DFT results

Crystal & Space group & System & Method & Remark & Net spin moment of the cell [μB] & Largest spin moment on one atom [μB] \\
\hline
InCoTiS3 & P21/m & neutral S interstitial, 36-atom cell & HSE & - & 12 & 2.084 \\
MnPdTe & R3m, no. 160 & point defect Cd$_\text{Mn}$, substitution level 1/8 & HSE & - & 5.001 & 4.543 \\
NiO & R-3m, no. 166 & point defect Pb$_\text{Ni}$, substitution level 1/14 & r²SCAN & - & 2 & 1.606 \\
SiWO$_5$ & C2/c, no. 15 & point defect Fe$_\text{Si}$, substitution level 1/4 & TPSS & - & 4 & 2.990 \\
F6Na2Th & P-31m & Na_i× center, supercell of 27 atoms & r²SCAN & - & 0.926 & 0.234 \\
kesterite-type Cu2GeS4Zn & - & Ni-for-Cu substitution (site 2 of 2), 25% Ni-doped & r²SCAN+rVV10 & - & 1 & 0.884 \\
CaZrO3 & R-3 & N substituting for O, 1 in 18 & r²SCAN & - & 1 & 0.709 \\
BaVF$_6$ & R-3m, no. 166 & point defect In$_\text{V}$, 12.5% In substitution & r²SCAN+D3(BJ)-ATM & - & 6 & 0.733 \\
BeZnS$_2$ & Pna2$_1$, no. 33 & point defect Sb$_\text{Zn}$, substitution level 1/8 & LDA & - & 0.999 & 0.270 \\
SrGa$_2$Se$_2$Te$_2$ & Cccm, no. 66 & point defect v$_\text{Ga}^{0}$, simulation box of 28 atoms & r²SCAN & doubtful: the moment doesn't fit the electron count, so bands are partly filled on this k-mesh & 0.500 & 0.074 \\
CBiO$_3$ & - & point defect v$_\text{C}^{0}$ in a sheet, simulation box of 40 atoms & r²SCAN+D4 & - & 4 & 0.777 \\
LaAgOSe & P4/nmm & neutral La interstitial, 32-atom cell & GGA-PBEsol & doubtful & 0.388 & 0.029 \\
AgC$_4$NH$_3$I & P-1, no. 2 & point defect Al$_\text{C}$ (site 3 of 4), substitution level 1/16 & r²SCAN+D3(BJ) & - & 1 & 0.209 \\
GeSi$_2$N$_4$ & P2$_1$/m, no. 11 & point defect Ga$_\text{Si}$ (site 2 of 2), 12.5% Ga substitution & GGA-PBEsol & doubtful: the moment doesn't fit the electron count, so bands are partly filled on this k-mesh & 0.742 & 0.170 \\
NaAlPO4F & C2/c & Ge substituting for P, 1 in 4 & r²SCAN & - & 1 & 0.307 \\
BaH$_2$O$_7$Cl$_2$ & C2/c, no. 15 & point defect P$_\text{O}$ (site 4 of 4), substitution level 1/14 & LDA & - & 1 & 0.761 \\
tetragonal zircon BiVO4 & I41/amd & Zr substituting for Bi, 1 in 6 & r²SCAN & doubtful: the cell isn't fully relaxed & 1 & 0.273 \\
MgCd3Te4 & I-42m & In substituting for Cd (site 1 of 2), 1 in 12 & r²SCAN+rVV10 & doubtful & 0.499 & 0.130 \\
CrSCl & Pmmn, no. 59 & point defect S$_\text{i}^{0}$, simulation box of 24 atoms & MS-B86bl & - & 24 & 3.000 \\
Ca$_2$NiTe$_4$O$_{10}$Cl$_2$ & P-1, no. 2 & point defect v$_\text{Cl}^{0}$, simulation box of 38 atoms & GGA-PBEsol & - & 3 & 1.454 \\
Sc$_2$Pd & Fd-3m, no. 227 & point defect Ag$_\text{Pd}$, substitution level 1/8 & AM05 & - & 0.970 & 0.059 \\
Fe$_4$CoPtNi$_2$ & Pmm2, no. 25 & point defect Cr$_\text{Fe}$ (next to 4 Co, 4 Fe, 2 Ni and 2 Pt), substitution level 1/16 & r²SCAN & doubtful & 54.78 & 3.160 \\
Ta$_2$NbVN$_4$ & P-6m2, no. 187 & point defect Fe$_\text{V}$, substitution level 1/4 & BEEF-vdW & doubtful: the moment doesn't fit the electron count, so bands are partly filled on this k-mesh & 2.87 & 2.849 \\
CsNO$_2$ & P3$_1$21, no. 152 & point defect Ge$_\text{N}$, 5.56% Ge substitution & GGA-PBEsol & - & 1 & 0.212 \\
half-Heusler NbIrGe & - & point defect Ir$_\text{Ge}^{0}$, simulation box of 48 atoms & GGA-PBEsol & doubtful & 0.496 & 0.119 \\
Hf$_2$Sn$_2$S$_5$Se$_3$ & P3m1, no. 156 & point defect v$_\text{S}^{0}$ (site 5 of 5), simulation box of 48 atoms & GGA-PBEsol & doubtful: the moment doesn't fit the electron count, so bands are partly filled on this k-mesh & 1.317 & 0.412 \\
K2RuF2Cl4 & C2/m & substitutional Rb on the K site, substituted fraction x = 1/8 & GGA-PBEsol & - & 8 & 1.198 \\
RbKPtTe2 & Imm2 & neutral Rb vacancy, 40-atom cell & v2-sregTM & doubtful & 0.414 & 0.054 \\
zinc-blende BeSe & - & point defect Rh$_\text{Be}$, substitution level 1/27 & r²SCAN+D3(BJ) & - & 3 & 1.601 \\
Sr2ZnO3 & Immm & neutral Zn vacancy, 30-atom cell & N12 & - & 2 & 0.242 \\
Sc4HfTiO10 & Cm & Hg substituting for Sc (site 1 of 4), 1 in 12 & GGA-PBEsol & - & 1 & 0.249 \\
tetragonal PbTiO$_3$ & P4mm, no. 99 & point defect Rh$_\text{Pb}$, substitution level 1/8 & MVS & - & 1.018 & 0.748 \\